Computed values

r2SCAN meta-GGA predicts that the (001) facet of Sr₂LaPtO₆ (#14) (outermost layer O, subsurface 2 Sr and, on the other side, outermost layer 2 O, subsurface LaPt) has a surface energy averaged over both terminations of 1.07 J/m2 and an azimuthally averaged mean surface stress (tensile > 0) of 0.4 N/m.
DD-RSH-CAM gives Se vacancy in K2ThSeS2 (C2/m) (remark: further charges may be stable) a double donor level (+1/+2) above Ev of 2.68 eV, a double donor level (+1/+2) below Ec of 1.80 eV, a donor level (0/+1) above Ev of 3.57 eV and a donor level (0/+1) below Ec of 0.90 eV.
r2SCAN+U predicts that the (10-11) facet of Fe₂BP₃O₁₂ (#176) (outermost layer O (out of FePO₂), subsurface O, FePO (out of FePO₂) and O, from the bulk band edges) has an electron affinity (EA) of 4.88 eV.
HSE06 hybrid DFT gives the (100) surface of Ca2WO5 (C2) (ending in O over Ca, from the bulk band edges) a valence band maximum below the vacuum level of 6.45 eV.
r2SCAN with HSE06 band edges gives N_O in Ba₃Al(BO₃)₃ (#148) (at (0.03, 0.89, 0.13), Wyckoff 18f) a number of unpaired spins in charge state +1 of 0.00, a number of unpaired spins in charge state 0 of 1 and a number of unpaired spins in charge state -1 of 0.00.
r2SCAN meta-GGA gives the (101) facet of SmPd₂Ge₂ (#139) (outermost layer Pd, subsurface Ge and, on the other side, outermost layer Sm, subsurface Pd) a surface energy averaged over both terminations of 1.36 J/m2 and an azimuthally averaged mean surface stress (tensile > 0) of 0.8 N/m.
r2SCAN on a learned potential's paths predicts that vacancy-mediated N self-diffusion in NiAs-type molybdenum mononitride (path: the easiest) has a diffusion barrier of 1.93 eV.
r2SCAN meta-GGA predicts that the (001) facet of Sr₂Pd₃CuSn₄ (#115) (outermost layer a half-occupied layer of Sr, subsurface Sn and, on the other side, outermost layer a half-occupied layer of Sr, subsurface Pd) has a surface energy averaged over both terminations of 1.00 J/m2 and an azimuthally averaged mean surface stress (tensile > 0) of -0.2 N/m.
r2SCAN+rVV10 predicts that neutral V_Sn in Pb₇SnTe₈ (#225) (Sn-rich limit) has a formation energy E_f of 0.88 eV.
r2SCAN meta-GGA gives the (010) facet of La₃InS₆ (#18) (outermost layer a half-occupied layer of In, subsurface S, from the bulk band edges) a valence band maximum below the vacuum level of 6.28 eV.
HSE06 hybrid DFT predicts that Al on Zr's site next to C on O's site in monoclinic ZrO2 (P21/c) has a total magnetisation (charge state +3) of 0 Bohr magnetons, a total magnetisation (charge state +2) of 1 Bohr magnetons, a total magnetisation (charge state +1) of 0 Bohr magnetons and a total magnetisation (charge state -3) of 0 Bohr magnetons.
HSE06 hybrid DFT predicts that La_Ca in anhydrite (calcium sulfate) (#63) has a transition level (−1/+1) above Ev of 5.39 eV, a transition level (−1/+1) below Ec of 2.70 eV, a transition level (−3/−1) above Ev of 6.22 eV and a transition level (−3/−1) below Ec of 1.88 eV.